First-principles data

SnZrCo$_{2}$H$_{6}$ in Amm2, orthorhombic
functional: r²SCAN
density of electronic states g(E) within roughly 0.2 eV on either side of the Fermi level: 0.160 states/eV per atom
spin polarization near E$_{F}$: 32.30 %
largest local spin magnetic moment μ$_{spin}$: 1.395 μB

Nb$_{2}$PdS$_{6}$, 2D slab, in-plane strain: -2%, biaxial
functional: PBEsol
density of electronic states g(E) within roughly 0.2 eV on either side of the Fermi level: 0.166 states/eV per atom
strain energy per atom: 10.28 meV/atom
mean in-plane stress (σ$_{xx}$ + σ$_{yy}$)/2 (negative in compression): -2.402 N/m